Calculated properties

According to HSE, (V_O + Cl) near the interface of cation-terminated In0.5Ga0.5As(001) with overlying Al2O3 (0.1 Å into In0.5Ga0.5As from interface 1 (cation-terminated top (001) face of In0.5Ga0.5As, in contact with Al2O3)) (remark: one site in one model; a metastable level; includes a wider rearrangement of the stack; its depth differs with its charge; this method missed its lab check) has a transition level above valence band of In0.5Ga0.5As (0/-1) of 0.10 eV.
At the r²SCAN level, a missing indium atom near the interface of In0.5Ga0.5As coherently grown on InP(001) (2.2 Å into the In0.5Ga0.5As from interface 1, site bonded to 4 As) (remark: one site in one model; one charge is only metastable; a nearby site is lower; a lower state of another sort isn't counted; the defect moves or rebonds away from this site; the same calculation in HSE06 missed its lab check) shows a transition level above valence band of In0.5Ga0.5As (+1/-3) of 0.31 eV.